| Crystal | Space group | Method | Result |
|---|---|---|---|
| Fe4SiGe3 | Im-3m | sX-LDA | calculated E_g 0.00 eV |
| Ta3Mo | Fm-3m | HSE06 | calculated E_g 0.00 eV |
| Ca2TlIO6 | R3 | MS-PBEl | volume per atom 16.2 Å³ per atom |
| Cr2Ni | Fmmm | HSEsol | frequency of the lowest Γ-point optical mode (negative values denote imaginary frequencies) 75.28 cm⁻¹ |